{"formula": "Li2ZnSiSeSTe2", "sg": "P1", "xc": "DFT-HSE06", "calculated VBM–CBM gap [eV]": 2.39}
{"formula": "(10-10)-oriented PbSe surface", "sg": "P6_3/mmc", "case": "14.6 Å film", "xc": "HSE12+SOC", "calculated VBM–CBM gap [eV]": 0.63, "experiment": "bulk PbSe (phase not stated): band gap = 0.26 eV (direct, at L point)"}
{"formula": "CdHgZn3S5", "sg": "Pm", "xc": "DFT-HSE06", "calculated VBM–CBM gap [eV]": 2.11}
{"formula": "Rh2Au3Zn4", "sg": "P-3m1", "case": "(10-10) surface, 14.8 Å film", "xc": "DFT-PBEsol", "calculated VBM–CBM gap [eV]": 0.00}